{"compound": "tetragonal Ca₂ZnGe₂O₇", "space_group": "No. 113", "method": "DFT (r2SCAN)", "formation energy [eV/atom]": -2.36}
{"compound": "hexagonal KGe₂V₃O₉", "space_group": "No. 194", "method": "r2SCAN+U", "density [g/cm^3]": 3.90, "energy relative to the most stable decomposition products [meV per atom]": -12}